Relaxed structures from a DFT study of RhAl (Pm-3m); in shear on (110) along [1-11]

They can include metastable forms, forms that only their symmetry keeps from distorting, and reference structures, such as a clean host or a free molecule. Many lattices were held, and may come from another functional.

The crystal (RhAl), relaxed in r2SCAN with its shear strain held at 1.4% and its other strains free:
{"group": "P-1", "cell": {"a": 2.96, "b": 2.976, "c": 2.995, "alpha": 89.69, "beta": 89.98, "gamma": 89.68}, "sites": [["Al", "1h", 0.5, 0.5, 0.5], ["Rh", "1a", 0, 0, 0]]}

The crystal (RhAl), relaxed in r2SCAN with its shear strain held at 3.5% and its other strains free:
{"group": "P-1", "cell": {"a": 2.937, "b": 2.969, "c": 3.027, "alpha": 89.32, "beta": 89.91, "gamma": 89.25}, "sites": [["Al", "1h", 0.5, 0.5, 0.5], ["Rh", "1a", 0, 0, 0]]}

The crystal (RhAl), relaxed in r2SCAN with its shear strain held at 7% and its other strains free:
{"group": "P-1", "cell": {"a": 2.902, "b": 2.946, "c": 3.096, "alpha": 88.98, "beta": 89.75, "gamma": 88.73}, "sites": [["Al", "1h", 0.5, 0.5, 0.5], ["Rh", "1a", 0, 0, 0]]}

The crystal (RhAl), relaxed in r2SCAN with its shear strain held at 10.5% and its other strains free:
{"group": "P-1", "cell": {"a": 2.869, "b": 2.924, "c": 3.166, "alpha": 88.63, "beta": 89.5, "gamma": 88.17}, "sites": [["Al", "1h", 0.5, 0.5, 0.5], ["Rh", "1a", 0, 0, 0]]}

The crystal (RhAl), relaxed in r2SCAN with its shear strain held at 14% and its other strains free:
{"group": "P-1", "cell": {"a": 2.841, "b": 2.905, "c": 3.232, "alpha": 88.24, "beta": 89.14, "gamma": 87.42}, "sites": [["Al", "1h", 0.5, 0.5, 0.5], ["Rh", "1a", 0, 0, 0]]}

The crystal (RhAl), relaxed in r2SCAN with its shear strain held at 17.5% and its other strains free:
{"group": "P-1", "cell": {"a": 2.817, "b": 2.887, "c": 3.297, "alpha": 87.85, "beta": 88.65, "gamma": 86.5}, "sites": [["Al", "1h", 0.5, 0.5, 0.5], ["Rh", "1a", 0, 0, 0]]}

The crystal (RhAl), relaxed in r2SCAN with its shear strain held at 21% and its other strains free:
{"group": "P-1", "cell": {"a": 2.797, "b": 2.872, "c": 3.36, "alpha": 87.4, "beta": 88.03, "gamma": 85.47}, "sites": [["Al", "1h", 0.5, 0.5, 0.5], ["Rh", "1a", 0, 0, 0]]}

The crystal (RhAl), relaxed in r2SCAN with its shear strain held at 24.5% and its other strains free:
{"group": "P-1", "cell": {"a": 2.781, "b": 2.858, "c": 3.42, "alpha": 86.93, "beta": 87.35, "gamma": 84.26}, "sites": [["Al", "1h", 0.5, 0.5, 0.5], ["Rh", "1a", 0, 0, 0]]}

The crystal (RhAl), relaxed in r2SCAN with its shear strain held at 31.5% and its other strains free:
{"group": "P-1", "cell": {"a": 2.766, "b": 2.837, "c": 3.531, "alpha": 85.84, "beta": 85.75, "gamma": 81.28}, "sites": [["Al", "1h", 0.5, 0.5, 0.5], ["Rh", "1a", 0, 0, 0]]}

The crystal (RhAl), relaxed in r2SCAN with its shear strain held at 28% and its other strains free:
{"group": "P-1", "cell": {"a": 2.771, "b": 2.847, "c": 3.477, "alpha": 86.41, "beta": 86.58, "gamma": 82.88}, "sites": [["Al", "1h", 0.5, 0.5, 0.5], ["Rh", "1a", 0, 0, 0]]}

The crystal (RhAl), relaxed in PBEsol with its shear strain held at 1.4% and its other strains free:
{"group": "P-1", "cell": {"a": 2.956, "b": 2.971, "c": 2.992, "alpha": 89.72, "beta": 89.99, "gamma": 89.71}, "sites": [["Al", "1h", 0.5, 0.5, 0.5], ["Rh", "1a", 0, 0, 0]]}

The crystal (RhAl), relaxed in PBEsol with its shear strain held at 3.5% and its other strains free:
{"group": "P-1", "cell": {"a": 2.933, "b": 2.963, "c": 3.027, "alpha": 89.4, "beta": 89.93, "gamma": 89.33}, "sites": [["Al", "1h", 0.5, 0.5, 0.5], ["Rh", "1a", 0, 0, 0]]}

The crystal (RhAl), relaxed in PBEsol with its shear strain held at 7% and its other strains free:
{"group": "P-1", "cell": {"a": 2.897, "b": 2.938, "c": 3.098, "alpha": 89.09, "beta": 89.78, "gamma": 88.87}, "sites": [["Al", "1h", 0.5, 0.5, 0.5], ["Rh", "1a", 0, 0, 0]]}

The crystal (RhAl), relaxed in PBEsol with its shear strain held at 10.5% and its other strains free:
{"group": "P-1", "cell": {"a": 2.864, "b": 2.916, "c": 3.167, "alpha": 88.74, "beta": 89.55, "gamma": 88.32}, "sites": [["Al", "1h", 0.5, 0.5, 0.5], ["Rh", "1a", 0, 0, 0]]}

The crystal (RhAl), relaxed in PBEsol with its shear strain held at 14% and its other strains free:
{"group": "P-1", "cell": {"a": 2.836, "b": 2.897, "c": 3.233, "alpha": 88.36, "beta": 89.2, "gamma": 87.58}, "sites": [["Al", "1h", 0.5, 0.5, 0.5], ["Rh", "1a", 0, 0, 0]]}

The crystal (RhAl), relaxed in PBEsol with its shear strain held at 17.5% and its other strains free:
{"group": "P-1", "cell": {"a": 2.811, "b": 2.879, "c": 3.298, "alpha": 87.97, "beta": 88.73, "gamma": 86.68}, "sites": [["Al", "1h", 0.5, 0.5, 0.5], ["Rh", "1a", 0, 0, 0]]}

The crystal (RhAl), relaxed in PBEsol with its shear strain held at 21% and its other strains free:
{"group": "P-1", "cell": {"a": 2.791, "b": 2.863, "c": 3.361, "alpha": 87.51, "beta": 88.12, "gamma": 85.67}, "sites": [["Al", "1h", 0.5, 0.5, 0.5], ["Rh", "1a", 0, 0, 0]]}

The crystal (RhAl), relaxed in PBEsol with its shear strain held at 24.5% and its other strains free:
{"group": "P-1", "cell": {"a": 2.775, "b": 2.85, "c": 3.42, "alpha": 87.04, "beta": 87.44, "gamma": 84.44}, "sites": [["Al", "1h", 0.5, 0.5, 0.5], ["Rh", "1a", 0, 0, 0]]}

The crystal (RhAl), relaxed in PBEsol with its shear strain held at 31.5% and its other strains free:
{"group": "P-1", "cell": {"a": 2.76, "b": 2.831, "c": 3.529, "alpha": 85.85, "beta": 85.76, "gamma": 81.43}, "sites": [["Al", "1h", 0.5, 0.5, 0.5], ["Rh", "1a", 0, 0, 0]]}

The crystal (RhAl), relaxed in PBEsol with its shear strain held at 28% and its other strains free:
{"group": "P-1", "cell": {"a": 2.764, "b": 2.839, "c": 3.476, "alpha": 86.48, "beta": 86.63, "gamma": 83.04}, "sites": [["Al", "1h", 0.5, 0.5, 0.5], ["Rh", "1a", 0, 0, 0]]}

The crystal (RhAl), relaxed in RPBE with its shear strain held at 1.4% and its other strains free:
{"group": "P-1", "cell": {"a": 3.002, "b": 3.017, "c": 3.039, "alpha": 89.73, "beta": 89.99, "gamma": 89.72}, "sites": [["Al", "1h", 0.5, 0.5, 0.5], ["Rh", "1a", 0, 0, 0]]}

The crystal (RhAl), relaxed in RPBE with its shear strain held at 3.5% and its other strains free:
{"group": "P-1", "cell": {"a": 2.979, "b": 3.007, "c": 3.076, "alpha": 89.42, "beta": 89.93, "gamma": 89.36}, "sites": [["Al", "1h", 0.5, 0.5, 0.5], ["Rh", "1a", 0, 0, 0]]}

The crystal (RhAl), relaxed in RPBE with its shear strain held at 7% and its other strains free:
{"group": "P-1", "cell": {"a": 2.943, "b": 2.983, "c": 3.147, "alpha": 89.09, "beta": 89.77, "gamma": 88.88}, "sites": [["Al", "1h", 0.5, 0.5, 0.5], ["Rh", "1a", 0, 0, 0]]}

The crystal (RhAl), relaxed in RPBE with its shear strain held at 10.5% and its other strains free:
{"group": "P-1", "cell": {"a": 2.91, "b": 2.962, "c": 3.215, "alpha": 88.71, "beta": 89.53, "gamma": 88.29}, "sites": [["Al", "1h", 0.5, 0.5, 0.5], ["Rh", "1a", 0, 0, 0]]}

The crystal (RhAl), relaxed in RPBE with its shear strain held at 14% and its other strains free:
{"group": "P-1", "cell": {"a": 2.881, "b": 2.942, "c": 3.282, "alpha": 88.31, "beta": 89.17, "gamma": 87.53}, "sites": [["Al", "1h", 0.5, 0.5, 0.5], ["Rh", "1a", 0, 0, 0]]}

The crystal (RhAl), relaxed in RPBE with its shear strain held at 17.5% and its other strains free:
{"group": "P-1", "cell": {"a": 2.856, "b": 2.925, "c": 3.347, "alpha": 87.9, "beta": 88.68, "gamma": 86.62}, "sites": [["Al", "1h", 0.5, 0.5, 0.5], ["Rh", "1a", 0, 0, 0]]}

The crystal (RhAl), relaxed in RPBE with its shear strain held at 21% and its other strains free:
{"group": "P-1", "cell": {"a": 2.836, "b": 2.91, "c": 3.41, "alpha": 87.41, "beta": 88.05, "gamma": 85.61}, "sites": [["Al", "1h", 0.5, 0.5, 0.5], ["Rh", "1a", 0, 0, 0]]}

The crystal (RhAl), relaxed in RPBE with its shear strain held at 24.5% and its other strains free:
{"group": "P-1", "cell": {"a": 2.821, "b": 2.897, "c": 3.47, "alpha": 86.9, "beta": 87.32, "gamma": 84.34}, "sites": [["Al", "1h", 0.5, 0.5, 0.5], ["Rh", "1a", 0, 0, 0]]}

The crystal (RhAl), relaxed in RPBE with its shear strain held at 31.5% and its other strains free:
{"group": "P-1", "cell": {"a": 2.808, "b": 2.88, "c": 3.578, "alpha": 85.61, "beta": 85.53, "gamma": 81.31}, "sites": [["Al", "1h", 0.5, 0.5, 0.5], ["Rh", "1a", 0, 0, 0]]}

The crystal (RhAl), relaxed in RPBE with its shear strain held at 28% and its other strains free:
{"group": "P-1", "cell": {"a": 2.811, "b": 2.887, "c": 3.526, "alpha": 86.3, "beta": 86.47, "gamma": 82.93}, "sites": [["Al", "1h", 0.5, 0.5, 0.5], ["Rh", "1a", 0, 0, 0]]}
